DFT results

Calculations on ScNbB₄ in Pmmm with GGA-PBEsol yield a density of states within about 0.4 eV of the Fermi energy of 0.132 states/eV per atom.
With r²SCAN, we obtain for the (112̄0) surface plane of Nb₂CP MAX phase (film 4.9 angstroms in thickness) a density of states within about 0.2 eV of the Fermi energy of 0.484 states/eV per atom.
Calculations on the (010) surface plane of Fe₅CoNi₂ in Cmm2 (film 9.6 angstroms in thickness) with GGA-PBEsol yield a density of states within about 0.2 eV of the Fermi energy of 1.085 states/eV per atom, a spin polarisation near the Fermi level of -33.76 % and a maximum site-projected spin moment of 2.869 Bohr magnetons.
With r²SCAN, we obtain for neutral antisite Ti on the Ir sublattice in TiIrSi₂ in P2₁/m (32-atom host supercell) a density of states within about 0.4 eV of the Fermi energy of 0.499 states/eV per atom.
With optB86b-vdW, we obtain for the (110) surface plane of Ru₂PtNi in Pmmm (film 4.3 angstroms in thickness) an electron work function of 5.48 eV.
With GGA-PBEsol, we obtain for SrCaF₄ in P4/mmm a formation energy per atom of -3.92 eV/atom.
With GGA-PBEsol, we obtain for the (001) surface of η-AuSn4 in Ccce (9.8 Å film) an electron work function of 4.40 eV.
Calculations on the (100) surface plane of TiWO₄ in I4̄m2 (film 3.9 angstroms in thickness) with r2SCAN+SOC (remark: doubtful: it includes the strain energy of another functional's geometry) yield an E_surf of 0.89 J/m^2.
Calculations on the (110) surface of rock-salt BaTe in Fm-3m (4.9 Å film) with HSE yield an electron affinity χ of 1.79 eV. Experiment gives BaTe (cubic, Fm-3m) an electron affinity of 1.43 eV (298 K).
Calculations on the (112̄0) surface plane of Ga₅PAs₄ in R3m (film 4.0 angstroms in thickness) with DFT-LDA yield an electron affinity χ of 3.85 eV.
With GGA-PBE, we obtain for SnSiGe₂ in Pm a lattice parameter a of 7.241 angstrom, a lattice constant b of 4.177 angstrom and a c lattice constant of 10.24 angstrom.
With GGA-PBEsol, we obtain for PtCu₂ in P3̄m1 a density of states within about 0.2 eV of the Fermi energy of 0.375 states/eV per atom and an average band velocity magnitude at E_F of 7.960 10⁵ m/s.
Calculations on TiCoBi in F4̄3m with r²SCAN yield a lattice parameter a of 5.989 angstrom, a density ρ of 9.765 g cm⁻³, a ⟨d_NN⟩ of 2.593 angstrom and a minimum interatomic distance of 2.593 angstrom.
With GGA-PBE, we obtain for the (100) surface plane of yttrium nickel borocarbide (YNi₂B₂C) in I4/mmm (film 7.1 angstroms in thickness) a density of states within about 0.2 eV of the Fermi energy of 0.492 states/eV per atom.
With RPBE, we obtain for TaSiC2 in P63mc a density of states within about 0.2 eV of the Fermi energy of 0.347 states/eV per atom.
With GGA-PBEsol, we obtain for the (0001) surface of hcp Cd in P63/mmc (10.6 Å film) an E_surf of 0.51 J/m^2. When Cd (phase not stated) is measured, the mean surface energy is 0.675 J/m² (563 to 573 K).